{"compound": "AgZnInSe3", "space_group": "Cm, monoclinic", "method": "r²SCAN+rVV10", "gravimetric heat capacity at constant volume (298 K) [J/(g K)]": 0.273}
{"compound": "GdTa3O9", "space_group": "C2/m", "method": "r²SCAN", "gravimetric heat capacity at constant volume (298 K) [J/(g K)]": 0.289}
{"compound": "La2O2(SO4) (lanthanum oxysulfate)", "space_group": "C2/c, monoclinic", "method": "r²SCAN", "gravimetric heat capacity at constant volume (298 K) [J/(g K)]": 0.400}
{"compound": "BiZn2ScO6", "space_group": "R3, rhombohedral", "method": "r²SCAN", "gravimetric heat capacity at constant volume (298 K) [J/(g K)]": 0.414}
{"compound": "NaGaO2 (sodium gallate)", "space_group": "R-3m, rhombohedral", "method": "r²SCAN", "gravimetric heat capacity at constant volume (298 K) [J/(g K)]": 0.631}
{"compound": "Sr2MgSbAs", "space_group": "Cmc21", "method": "r²SCAN+rVV10", "gravimetric heat capacity at constant volume (298 K) [J/(g K)]": 0.302}
{"compound": "MgCdS2", "space_group": "Cm", "method": "r²SCAN", "gravimetric heat capacity at constant volume (298 K) [J/(g K)]": 0.448}
{"compound": "NdSbO4 (neodymium orthoantimonate)", "space_group": "P21/c, monoclinic", "method": "r²SCAN", "gravimetric heat capacity at constant volume (298 K) [J/(g K)]": 0.346}
{"compound": "ZnMnO(PO4)", "space_group": "C2/c, monoclinic", "method": "r²SCAN+U", "gravimetric heat capacity at constant volume (298 K) [J/(g K)]": 0.593}
{"compound": "Ca2Mg(BO3)2", "space_group": "C2/m, monoclinic", "method": "r²SCAN", "gravimetric heat capacity at constant volume (298 K) [J/(g K)]": 0.818}
{"compound": "Cs2NiP2S6", "space_group": "P21/c, monoclinic", "method": "r²SCAN+rVV10", "gravimetric heat capacity at constant volume (298 K) [J/(g K)]": 0.414}
{"compound": "Zn3B7O13F", "space_group": "R3c, rhombohedral", "method": "r²SCAN", "gravimetric heat capacity at constant volume (298 K) [J/(g K)]": 0.647}
{"compound": "V2O3(OH)2", "space_group": "C2/m, monoclinic", "method": "r²SCAN+U+rVV10", "gravimetric heat capacity at constant volume (298 K) [J/(g K)]": 0.742}
{"compound": "Sr5Bi3F", "space_group": "I4/mcm, tetragonal", "method": "r²SCAN+rVV10", "gravimetric heat capacity at constant volume (298 K) [J/(g K)]": 0.201}
{"compound": "Na4UO5", "space_group": "I4/m, tetragonal", "method": "r²SCAN", "gravimetric heat capacity at constant volume (298 K) [J/(g K)]": 0.508}
{"compound": "TaON", "space_group": "C2/m", "method": "r²SCAN", "gravimetric heat capacity at constant volume (298 K) [J/(g K)]": 0.263}
{"compound": "Nd3WO6(BO3)", "space_group": "P63, hexagonal", "method": "r²SCAN", "gravimetric heat capacity at constant volume (298 K) [J/(g K)]": 0.331}
{"compound": "Sr10(PO4)6S", "space_group": "P-3, trigonal", "method": "r²SCAN", "gravimetric heat capacity at constant volume (298 K) [J/(g K)]": 0.495}
{"compound": "wurtzite CdTe", "space_group": "P63mc", "method": "r²SCAN+rVV10", "gravimetric heat capacity at constant volume (298 K) [J/(g K)]": 0.203}
{"compound": "CaZnO2", "space_group": "Pnma, orthorhombic", "method": "r²SCAN", "gravimetric heat capacity at constant volume (298 K) [J/(g K)]": 0.603}
{"compound": "BaAu2GeSe3S", "space_group": "P1, triclinic", "method": "r²SCAN+rVV10", "gravimetric heat capacity at constant volume (298 K) [J/(g K)]": 0.217}
{"compound": "AgInS2", "space_group": "R-3m", "method": "r²SCAN", "gravimetric heat capacity at constant volume (298 K) [J/(g K)]": 0.321}
{"compound": "Hf2Ru3Sb2", "space_group": "R3m, rhombohedral", "method": "r²SCAN", "gravimetric heat capacity at constant volume (298 K) [J/(g K)]": 0.183}
{"compound": "Zn3P2S8", "space_group": "P-4n2, tetragonal", "method": "r²SCAN", "gravimetric heat capacity at constant volume (298 K) [J/(g K)]": 0.540}
{"compound": "Hg(HF)2(AsF6)2", "space_group": "P-1, triclinic", "method": "r²SCAN+rVV10", "gravimetric heat capacity at constant volume (298 K) [J/(g K)]": 0.568}
{"compound": "K3Si(NO3)F6", "space_group": "P63/mmc, hexagonal", "method": "r²SCAN", "gravimetric heat capacity at constant volume (298 K) [J/(g K)]": 0.811}
{"compound": "wurtz-stannite Cu2MnSiSe4", "method": "r²SCAN", "gravimetric heat capacity at constant volume (298 K) [J/(g K)]": 0.353}
{"compound": "Cs2Po", "space_group": "Fm-3m", "method": "r²SCAN+rVV10", "gravimetric heat capacity at constant volume (298 K) [J/(g K)]": 0.157}
{"compound": "FeSi4P4", "space_group": "P1, triclinic", "method": "r²SCAN", "gravimetric heat capacity at constant volume (298 K) [J/(g K)]": 0.613}
{"compound": "MgV4O10", "space_group": "Amm2, orthorhombic", "method": "r²SCAN+U", "gravimetric heat capacity at constant volume (298 K) [J/(g K)]": 0.689}
{"compound": "CuIn5Se8", "space_group": "P-42m, tetragonal", "method": "r²SCAN+rVV10", "gravimetric heat capacity at constant volume (298 K) [J/(g K)]": 0.263}
{"compound": "CaMgNiF6", "space_group": "P-31c", "method": "r²SCAN+U", "gravimetric heat capacity at constant volume (298 K) [J/(g K)]": 0.793}